ZrAuZn2 (Cmcm), (100) surface by r²SCAN → surface energy γ 1.51 J/m²
BiPd<sub>2</sub>Po (P-6m2), (10-10) surface by r²SCAN+rVV10 → surface energy γ 0.83 J/m²
MgCu<sub>2</sub>SiS<sub>4</sub> (I-42m), (001) surface by r²SCAN+rVV10 (remark: may be polar) → surface energy γ 1.56 J/m²
SnZnRb<sub>2</sub>S<sub>4</sub> (I-4), (101) surface by r²SCAN → surface energy γ 0.39 J/m²
SnAg<sub>5</sub>Mg<sub>2</sub> (Pbam), (041) surface by r²SCAN → surface energy γ 0.75 J/m²
Ca3Ni2In3 (C2/m), (20-1) surface, no spin by r²SCAN → surface energy γ 0.82 J/m²
BeCdTe<sub>2</sub> (Pna2<sub>1</sub>), (010) surface, another cut by r²SCAN+rVV10 → surface energy γ 0.42 J/m²
Ru<sub>2</sub>YSiC (Cmcm), (112) surface by r²SCAN → surface energy γ 1.78 J/m²